Simulation summary

gaseous MoH2Cp(OH)(CO)2 by ωB97X-D3(BJ) → dipole moment 3.41 D
gaseous MoH(OSiF(OSiH3)2)Cp2 by ωB97X-D3(BJ) → dipole moment 6.06 D
gaseous W((CH3)3CNH)Br4 by ωB97X-D3(BJ) → dipole moment 5.90 D
gaseous ScH(tBu)2, name: bis(tert-butyl)hydridoscandium by ωB97M-V without VV10//ωB97X-D3(BJ) → dipole moment 1.87 D
gaseous MoO2(OH)2 by ωB97X-D3(BJ) → dipole moment 2.46 D
gaseous C4H10BCl3O (SMILES CC[O+](CC)[B-](Cl)(Cl)Cl), from the crystal with space group Pbcn, 8 formula units per primitive cell by rev-vdW-DF2 → dipole moment 6.70 D, lowest harmonic wavenumber 59 cm-1, mean B-Cl bond length 1.832 Å, mean B-O bond length 1.601 Å
gaseous Ru(C2H5)(OH)(CO)2 by ωB97X-D3(BJ) → dipole moment 1.57 D
gaseous TaBrF4 by ωB97X-D3(BJ) → dipole moment 0.88 D
gaseous IrH(hfac)I(CO)2, hfac: hexafluoroacetylacetonate by ωB97X-D3(BJ) → dipole moment 3.55 D
gaseous BMe2(NC4H8), name: dimethyl(pyrrolidino)borane by ωB97M-V without VV10//ωB97X-D3(BJ) → dipole moment 1.69 D
gaseous PtH(CH3)2(OH)(CO)2 by ωB97X-D3(BJ) → dipole moment 2.44 D
gaseous TaH2Cp2Cl by ωB97X-D3(BJ) → dipole moment 5.29 D
gaseous Y(C15H26NSi)(C4H14NSi2)2 (C15H26NSi has SMILES Cc1c(C)c(C)[c-]([Si](C)(C)N2CCCC2)c1C, C4H14NSi2 has SMILES C[SiH](C)[N-][SiH](C)C), from the crystal structure (P21/c, Z = 4, primitive cell) by rev-vdW-DF2 → dipole moment 4.86 D, mean Y-N bond length 2.387 Å, mean Y-C bond length 2.685 Å
gaseous ZrBrCl3 by ωB97X-D3(BJ) → dipole moment 0.12 D
gaseous Si(OCH2CH3)(OCH3)3 by ωB97X-D3(BJ) → dipole moment 0.21 D
gaseous YH(NMe2)2, name: bis(dimethylamido)hydridoyttrium by ωB97M-V without VV10//ωB97X-D3(BJ) → dipole moment 1.93 D
gaseous W((CH3)3CN)2(N(CH3)2)(NH2NH) by ωB97X-D3(BJ) → dipole moment 1.49 D
gaseous Mo(CH3O)3Cl by ωB97X-D3(BJ) → dipole moment 0.29 D
gaseous Mo(OSi(OSiH3)3)(CH3O)Cl4 by ωB97X-D3(BJ) → dipole moment 2.91 D
gaseous Pt(CO)2(py), name: dicarbonyl(pyridine)platinum by ωB97M-V without VV10//ωB97X-D3(BJ) → dipole moment 7.13 D
gaseous Ti(CH3O)4 by ωB97X-D3(BJ) → dipole moment 0.03 D
gaseous Hf(C6H6NO)2(OtBu)2 (C6H6NO has SMILES [O-]Cc1ccccn1), derived from a hypothetical crystal (space group P21/c, 8 formula units per primitive cell) with the packing of the Ti analogue by rev-vdW-DF2 → dipole moment 6.97 D, mean Hf-O bond length 1.991 Å, mean Hf-N bond length 2.390 Å
gaseous Pt(SiHClCH3)(CH3)(CO)2 by ωB97X-D3(BJ) → dipole moment 3.52 D
gaseous Ti(C15H39N4Si3)(Me) (C15H39N4Si3 has SMILES C[Si](C)(C)[N-]CCN(CC[N-][Si](C)(C)C)CC[N-][Si](C)(C)C), from the crystal with space group Pbca, 8 formula units per primitive cell, hypothetical packing copied from the Zr analogue by rev-vdW-DF2 → dipole moment 3.07 D, mean Ti-N bond length 2.106 Å, mean Ti-C bond length 2.138 Å